Calculated properties

HSE gives N on O's site in α-Al2O3 (R-3c) (charge 0, spin 1/2, about C2 symmetry) a total aluminum spin population of 0.04 electrons, a total nitrogen spin population of 0.82 electrons and a total oxygen spin population of 0.15 electrons. r2SCAN on HSE06 geometries predicts that O on N's site next to a vacancy of Al in wurtzite AlN (P63mc) (charge +1, spin 3/2, about Cs symmetry) (remark: a state with opposed spins is lower; the ground state is unsure) has a total aluminum spin population of 0.01 electrons, a total nitrogen spin population of 2.97 electrons and a total oxygen spin population of 0.02 electrons.